Computed values

When the reaction SiH3(nBu) → SiH2(nBu)* + H* (SiH3(nBu) = butylsilane) on bare W(110) (1.13 nm² cell, gas at 10 Pa) is calculated with transition-state theory on optB88-vdW//r2SCAN+rVV10 (remark: r2SCAN+rVV10 missed its lab check on sticking probabilities; an upper limit; no saddle was found), the log10 of the probability of reaction per gas-surface collision at 250 °C is 0.0. We ran transition-state theory on rev-vdW-DF2//r2SCAN+rVV10 on the reaction MoO2Cl2 → MoO2Cl* + Cl* at a full inhibitor layer of benzenethiol (bound by PhSH → C6H5* + S* + ½ H2; 2.0 per nm²) on clean (110) surface of molybdenum (1.54 nm² supercell, gas pressure 10 Pa) (remark: not checked against measurements; an upper limit; with estimated vibrations) and found that its log10 of the probability of reaction per gas-surface collision at 400 °C is 0.0.